First-principles data

According to r2SCAN molecular dynamics, a recoiling Mo atom in MoS2 (2H polytype, bonded to 6 S, 150-atom cell at 0 K, at r2SCAN+rVV10's lattice, kicked about 3° off [10-10], 65° from pointing at a bonded neighbour, on a line that passes 1.4 Å from the Mo atom 2.8 Å ahead) has a farthest excursion of the struck atom (after a recoil of 6.91 eV) of 0.89 Å, a farthest excursion of the struck atom (after a recoil of 11.9 eV) of 1.68 Å, a farthest excursion of the struck atom (after a recoil of 14.3 eV) of 1.77 Å, a farthest excursion of the struck atom (after a recoil of 17.2 eV) of 1.89 Å, a farthest excursion of the struck atom (after a recoil of 20.6 eV) of 2.02 Å and a farthest excursion of the struck atom (after a recoil of 24.8 eV) of 2.19 Å.

According to r2SCAN molecular dynamics, a struck Si lattice atom in Si<sub>3</sub>N<sub>4</sub> (β-Si<sub>3</sub>N<sub>4</sub>, CN = 4 (N), 182 atoms, T = 0 K, recoil along the Miller–Bravais direction [-0.54 0.06 0.49 -1], 34° from the closest bond vector, passing 0.3 Å from the Si atom 3.0 Å along the path) has a farthest excursion of the struck atom (after a recoil of 42.8 eV) of 2.19 Å, a farthest excursion of the struck atom (after a recoil of 51.4 eV) of 2.74 Å, a farthest excursion of the struck atom (after a recoil of 56.3 eV) of 3.02 Å, a farthest excursion of the struck atom (after a recoil of 61.6 eV) of 3.28 Å, a farthest excursion of the struck atom (after a recoil of 67.5 eV) of 3.38 Å and a farthest excursion of the struck atom (after a recoil of 74 eV) of 3.43 Å.